Crystal, Symmetry, Case, Functional, Remark, Result
Cs1 F6 Ru1 Tl1, F-43m, -, SevenNet-l3i5 (machine-learned potential), -, heat of formation -2.12 eV atom⁻¹
rhombohedral graphite (C), R-3m, -1.5% uniaxial strain along [11-20], rev-vdW-DF2, -, "E_strain 6.524 meV/atom; uniaxial stress (+ tensile, − compressive) -15.93 GPa"
SrTiH4, R-3m, -, DFT-HSE06, without LO-TO splitting, ω_max(Γ) 1532 cm^-1
C1 Co1 Fe2 Lu1, P4/mmm, -, DFT-r2SCAN, doubtful: the cell is unstable against strain in DFT, elastic modulus C11 95.27 GPa; elastic modulus C12 181.1 GPa; elastic modulus C13 81.94 GPa; elastic modulus C33 228.4 GPa; elastic modulus C44 -86.93 GPa
SmFe2C2, I4/mmm, "+3% biaxial strain in the (100) plane, other dimensions held", DFT-PBEsol, -, average nearest-neighbour interatomic distance 2.117 Å; minimum first-shell coordination distance d_min of Fe 1.894 Å; longest center-to-vertex distance in the Fe coordination polyhedron 1.929 Å
Ni2 Pt7, P-31m, alternating spin-up and spin-down (0001) planes, DFT-r2SCAN, -, computed band gap E_g 0.00 eV
TaAl, Pm-3m, -, HISS, -, volume 16.4 Å³/atom
Ag2 Cd1 Se3 Si1 Te1, Cm, -, DFT-PBEsol, doubtful: the gap is so narrow that the bands may be inverted, hole eff. mass (directional harmonic avg.) 0.784 m₀
HfZrO4, P-4m2, "+2.4% biaxial strain in the (001) plane, other dimensions held", rev-vdW-DF2, -, computed band gap E_g 3.91 eV
Ga3AsSeS2, Cm, -, r2SCAN+rVV10, -, mean distance between the gallium site and the 2 closest atoms 2.690 Å
Co1 Cu2 Ga1 Se4, Fmm2, moments aligned in the same direction, AM05, -, volume 21.4 Å³/atom
Mg3 S2 Se1, R3m, -, r2SCAN+SOC, -, volume 23.8 Å³/atom
As2 Cr1 Zr6, P-62m, -, MS-PBEl, -, mean density of states in a window of roughly ±0.2 eV centred on E_F 0.834 states/eV per atom
SnVS3Se, Pm, -, BEEF-vdW, -, computed band gap E_g 0.00 eV
Au4 Ni3, I4/mmm, uniaxial [100] strain of +2.4%, EAM (force field), -, "E_strain 1.058 meV/atom; uniaxial stress (+ tensile, − compressive) 0.865 GPa"
Mo1 Pt5, P-62m, -, DFT (LDA), -, mean density of states in a window of roughly ±0.2 eV centred on E_F 1.201 states/eV per atom
Br2 I2 Li2 Zn1, P1, uniaxial [010] strain of -1%, DFT-PBEsol, -, "hole eff. mass (directional harmonic avg.) 0.989 m₀; E_strain 0.087 meV/atom; uniaxial stress (+ tensile, − compressive) -0.092 GPa"
Hg2Be2SeTe3, P3m1, -, DFT-r2SCAN, -, volume 27.4 Å³/atom
CdBH5, C2/c, -1.5% biaxial strain in the (001) plane, DFT-HSE06, -, electron band mass 0.59 m₀
chalcopyrite magnesium silicon arsenide, I-42d, -, DFT-r2SCAN, -, median optical excitation energy 4.536 eV
As2 Ca1 O8 Ti1, C2/m, -, DFT-HSE06, -, heat of formation -2.17 eV atom⁻¹
Al2 Ge1 Mg1 O6, R-3, -, DFT-HSE06, -, D_calc 4.121 g cm⁻³; average nearest-neighbour interatomic distance 1.881 Å; unit-cell parameter a 4.850 Å; cell parameter along the c axis 14.65 Å; mean distance between the aluminum site and the 3 closest atoms 1.849 Å
AmOCl, -, sheet, DFT-PBEsol, -, maximum site-projected spin moment 5.297 μ_B
F6 Fe1 Tl1, R-3, -, PBEsol+SOC, -, maximum site-projected spin moment 4.119 μ_B; maximum absolute m_orb over all atomic sites 0.011 μ_B